DFT results

r2SCAN predicts that a (110)-oriented Cu2In2Se3S surface (C2, no. 5) (terminated by Cu over Se, from the bulk band edges) has an electron affinity of 4.9 eV.
r²SCAN+rVV10 with HSE06 band edges predicts that the point defect Si_V in alpha-V2O5 (Pmmn, no. 59) has an acceptor level (0/1−) above Ev of 1.94 eV and an acceptor level (0/1−) below Ec of 1.32 eV.
HSE06 predicts that the point defect H_i in hexagonal ZnTiO3 has a donor level (1+/0) above Ev of 3.99 eV, a donor level (1+/0) below Ec of 0.89 eV, an acceptor level (0/1−) above Ev of 4.19 eV and an acceptor level (0/1−) below Ec of 0.69 eV.
r2SCAN predicts that the neutral point defect V_O in α-ZnP2O6 (Wyckoff site 8f, x = 0.15, y = 0.26, z = 0.19, O-rich chemical potential) has a defect formation energy (no ionic relaxation) of 4.71 eV and a change in total magnetic moment of 0.0 μB.
r2SCAN predicts that a (10-11)-oriented AlZr3N2 surface (P6_3/mmc, no. 194) (terminated by Al (out of AlN) over Zr, Zr, N (out of AlN), Zr, N, AlN and Zr) has a work function Φ of 3.4 eV.
r2SCAN predicts that a (001)-oriented MoN surface (Pnma, no. 62) (terminated by N over Mo) has a work function Φ of 4.4 eV. When MoN (phase not stated) is measured, the work function is 5.33 eV (capacitor top electrode material).
r2SCAN gives Nb on Hf's site next to interstitial N in monoclinic HfO2 (P21/c) (remark: Nb_Hf–N_i(-3) can rearrange into a lower defect; Nb_Hf–N_i can rearrange into a lower defect) a transition level (3−/4−) above Ev of 4.32 eV.
r2SCAN gives a (10-10)-oriented wurtzite AlN surface (P6_3mc, no. 186) (terminated by AlN over AlN) a surface energy of 2.4 J m-2.
r2SCAN gives a randomly mixed alloy of CaSn0.25Ru0.75O3 (Pnma, no. 62) a mean abs. μ_spin in Ru spheres of 1.13 μB and a mean abs. μ_spin in O spheres of 0.12 μB.
r2SCAN gives a (20-1)-oriented Li2Ti6O13 surface (C2/m, no. 12) (terminated by Li (out of LiO) over O, O (out of LiO) and Ti) a surface energy of 0.7 J m-2.
r2SCAN predicts that a self-trapped hole (STH) in BeCN2 (I-4m2, no. 119) (remark: no self-trapped carrier was found) has a polaron stabilization energy of 0.00 eV.
r²SCAN with HSE06 band edges gives the point defect V_Y in YB3O6 (Ibam, no. 72) (optimal growth conditions for forming the defect) a defect formation energy at mid-gap of 2.22 eV.
r²SCAN+rVV10 gives a (011)-oriented Ge3F8 surface (P2_1/c, no. 14) (terminated by Ge over F, from the bulk band edges) an ionization potential (IP) of 8.3 eV.
r²SCAN with HSE06 band edges predicts that the point defect Er_Zn in ZnCN2 (I-42d, no. 122) (remark: 4f levels left out) has a transition level (1+/1−) above Ev of 3.54 eV and a transition level (1+/1−) below Ec of 1.36 eV.
r2SCAN gives V in dilute solid solution in NbCoAs (Pnma, no. 62) (remark: it replaces Nb; with a chemical potential of -1.17 eV for the replaced atom) an impurity solution energy relative to its pure element of -0.77 eV.
r2SCAN predicts that the (110) surface of LaZn2Al (Cmcm) (ending in 2 Zn over Al) has a perpendicular relaxation of the outermost zinc atoms away from the slab's central plane of -0.20 Å.